{"formula": "BaSrAl4O8", "sg": "P1", "xc": "r2SCAN", "remark": "doubtful: the cell and its end members may not have kept one structure", "energy of mixing from SrAl2O4 and BaAl2O4 in the C2 structure [meV/atom]": 6.032}